DFT results

compound & space group & case & theory & calculated band gap [eV] & observed \\
\hline
SrCdO2 & P3_121, #152 & - & HSE & 2.85 & - \\
InAl$_{2}$P$_{2}$Sb & Cm & - & MN15-L & 1.31 & - \\
ScSbO$_{4}$ & Cmmm & - & AK13 & 2.59 & - \\
Sr$_{2}$TeBr$_{2}$ & R$\bar{3}$m & - & r2SCAN+D3(BJ) & 3.25 & - \\
Sc$_{4}$In$_{3}$N$_{7}$ & Immm & - & r²SCAN & 1.84 & - \\
Ca$_{2}$MgTe$_{3}$ & P$\bar{3}$m1 & - & GLLB-SC & 3.26 & - \\
Mn$_{2}$As (dimanganese arsenide) & P4/nmm & +2% axial strain in the [100] direction & PBEsol+DMFT & 0.00 & - \\
Ge5Si & Imm2 & - & HISS & 1.27 & - \\
CdSnF$_{6}$ & Fm$\bar{3}$m & - & r2SCAN0 & 7.29 & - \\
NbIrCuPt & Pmmm & - & HSE03 & 0.00 & - \\
TaN & P-62m & at 8 GPa & HSE & 0.00 & TaN (ε, hexagonal, P-62m) at ambient pressure: band gap = 0 eV (a metal, no gap) \\
AgAuS & P21/m & - & HSE & 1.40 & - \\
HfRuIrSi$_{2}$ & I$\bar{4}$m2 & - & PBEsol+SOC & 0.00 & - \\
Sr$_{6}$S$_{5}$ & C2/m & cell parameters taken from Ca$_{6}$S$_{5}$ & HSE & 0.37 & - \\
Li5PSe & P4/mmm & on the lattice of Li5PS & GGA-PBEsol & 1.38 & - \\
Zn$_{2}$NI & P6$_{3}$/mmc & external pressure of 0.5 GPa & GGA-PBEsol & 0.00 & - \\
La$_{2}$Ag$_{2}$SiZn & P3m1 & - & HSE & 0.00 & - \\
Nb2PdSi2 & Immm & -0.75% uniaxial strain along [100] & r2SCAN-L & 0.00 & - \\
RuAgZnSn & F$\bar{4}$3m & - & HSE & 0.00 & - \\
BaPtTeO6 & P312 & - & GGA-PBEsol & 2.15 & - \\
LiCd$_{2}$GaS$_{4}$ & I$\bar{4}$2m & - & TASK & 3.54 & - \\
PbSnS$_{2}$ & R$\bar{3}$m & ε$_{biax}$ = +1.5% in the (0001) plane & WC & 0.00 & unstrained PbSnS2 (Pnma): optical gap = 1.05 eV \\
BaAuSeF & P4/nmm & - & AM05 & 0.40 & - \\
BeZn3S4 & R3m & +1.6% uniaxial strain along [1-100] & PBE0 & 4.44 & - \\